formula & symmetry & case & method & remark & CBM depth below vacuum [eV] & lab value \\
\hline
Sr2Bi2Se5 (0001) surface & P-3m1 & top layer Se, then Bi, from the bulk band edges & r2SCAN+rVV10 & - & 4.99 & - \\
CaNi4O8 (01-12) surface & R-3m & top layer 2 O, then CaNi2, from the bulk band edges & r2SCAN+U & - & 4.56 & - \\
huntite-type NdFe3(BO3)4 (11-23) surface & - & top layer O, then 2 O and B, from the bulk band edges & r2SCAN+U & 4f levels left out & 4.19 & - \\
ScVPt2Sn2 (011) surface & Pmn21 & top layer Sc, then Pt, from the bulk band edges & r²SCAN & - & 3.30 & - \\
Ga4Sb3As & P-43m & (210) surface, ending in Ga over 2 Sb, from the bulk band edges & HSE & - & 4.19 & - \\
ZnGa2SiAs4 & I-42m & (101) surface, ending in half a plane of Zn over As, from the bulk band edges & r²SCAN & - & 3.64 & - \\
KGdS2 (10-11) surface & R-3m & top layer a half layer of K, then S, from the bulk band edges & r2SCAN+rVV10 & - & 2.12 & - \\
Ge4Se3S (010) surface & Pmn21 & top layer Ge2Se2, then Ge2SeS, from the bulk band edges & HSE & - & 3.42 & - \\
Sr5Bi2O2 (102) surface & P4/mmm & top layer a half layer of Sr, then Sr and Sr, from the bulk band edges & r2SCAN+rVV10 & - & 1.23 & - \\
KSmS2 (0001) surface & R-3m & top layer a half layer of K, then S, from the bulk band edges & r2SCAN+rVV10 & 4f levels left out & -0.21 & - \\
wurtzite InSb (11-20) surface & - & top layer InSb, then InSb, from the bulk band edges & r2SCAN+rVV10 & - & 4.46 & InSb (phase not stated): electron affinity 4.59 eV (77 K) \\
SrGeS3 & C2/m & (001) surface, ending in SrS3 over 2 Ge, from the bulk band edges & r2SCAN+rVV10 & - & 2.99 & - \\
Mg3CdTe4 (100) surface & P-43m & top layer Mg (out of MgCd), then 2 Te, from the bulk band edges & r2SCAN+rVV10 & - & 4.67 & - \\
ZnBeSe2 (100) surface & P-4m2 & top layer BeSe, then ZnSe, from the bulk band edges & HSE & - & 2.86 & - \\
MgZn2Te3 (33-1) surface & Cc & top layer MgZn2Te3, then MgZn2Te3, from the bulk band edges & HSE & - & 3.29 & - \\
melilite-type Y2Be2GeO7 (201) surface & - & top layer 2 O, then O, from the bulk band edges & r²SCAN & - & 1.45 & - \\
Y4GeO8 (100) surface & Pnma & top layer 2 O, then Y and Ge, from the bulk band edges & r²SCAN & - & 1.96 & - \\
CaWF5 (11-1) surface & C2/c & top layer a half layer of W, then 2 F, from the bulk band edges & HSE & - & 1.96 & - \\
FeSnF4 (101) surface & P-1 & top layer F, then Fe, from the bulk band edges & HSE & - & 2.52 & - \\
InAlSb2 (11-20) surface & R3m & top layer InAlSb2, then InAlSb2, from the bulk band edges & r2SCAN+rVV10 & - & 3.83 & - \\
antifluorite Rb2O & Fm-3m & (110) surface, ending in Rb2O over Rb2O, from the bulk band edges & HSE & - & 0.04 & - \\
skutterudite Co2Ge3S3 (10-11) surface & - & top layer GeS2, then Ge, from the bulk band edges & r²SCAN & - & 3.99 & - \\
Ba3(BO3)As (0001) surface & P63/mmc & top layer a half layer of As, then Ba, from the bulk band edges & r²SCAN & - & 2.74 & - \\
SmCuS2 (010) surface & P21/c & top layer Sm, then S, from the bulk band edges & r²SCAN & 4f levels left out & 2.06 & - \\
β-CuI (0001) surface & P-3m1 & top layer I, then Cu, from the bulk band edges & HSE & - & 2.55 & CuI (F-43m): electron affinity 3 eV \\
BaMg2Ti2O7 & Imm2 & (010) surface, ending in half a plane of BaO over TiO2, from the bulk band edges & HSE & - & 1.45 & - \\
La2Zr2O7 & C2/m & (111) surface, ending in O over O and La, from the bulk band edges & HSE & - & 0.98 & - \\
Cd3Zn2TeSe4 (152) surface & Imm2 & top layer Cd2Se, then CdZn2TeSe3, from the bulk band edges & r2SCAN+rVV10 & - & 4.53 & - \\
Ru2CrGe & Fm-3m & (111) surface, ending in Ru over Cr, from the bulk band edges & r²SCAN & - & 3.87 & - \\
weberite-type La3TaO7 & Cmcm & (101) surface, ending in half a plane of O over O and O, from the bulk band edges & HSE & - & 1.67 & - \\
C6H10Cu2N20 & P21/c & (010) surface, ending in H over NH2, from the bulk band edges & HSE & - & 3.55 & - \\
beta-Al2TiO5 & Cmcm & (010) surface, ending in 2 O over 2 Al, from the bulk band edges & HSE & - & 4.33 & - \\